Computed values

Within DFT (PBEsol), B2 Fe2 Ni1 Pd1 in Cm (+4.5% [100]/[010] shear strain) is found to have a calculated band gap of 0.00 eV.

Within PBE0, Cd1 O2 Zn1 in P3m1 is found to have a calculated band gap of 1.92 eV.

Within DFT (r2SCAN), YCuOS in Pmm2 (at 20 GPa) is found to have a calculated band gap of 0.00 eV.

Ge1 N8 Si5 in Pm (+1.6% strain applied along the [100] axis) was studied in GFN1-xTB (tight binding), where its calculated band gap equals 3.78 eV.

HfZr3O8 in Amm2 (+2.25% uniaxial strain along [010]) was studied in DFT (PBE), where its calculated band gap equals 4.07 eV.

3R-AgInO2 was studied in HSE06@PBE, where its calculated band gap equals 1.52 eV. In the lab, it shows a band gap of 1.92 eV (α, delafossite).

As1 Ga1 In1 P1 in R3m was studied in revPBE (remark: doubtful: so small a gap may close between the k-points), where its calculated band gap equals 0.02 eV.

Ba1 F1 H1 in F-43m was studied in LAK, where its calculated band gap equals 3.93 eV.